DFT results

Q: What does r2SCAN + T-matrix and Boltzmann transport give for Cr on the C site in 4H-silicon carbide [P6_3mc] (4H, C(k) site, q = 0, 2 unpaired spins, Cr relaxes off-site to a geometry resembling Cr_i–V_C, n_def = 1×10²⁰ cm⁻³) (remark: this method missed its lab check; leaves out scattering by the defect's spin or reorientation)?
A: The lattice thermal conductivity at 300 K (perpendicular to c) is 167 W/(m K) and the lattice thermal conductivity at 300 K (along c) is 150 W/(m K).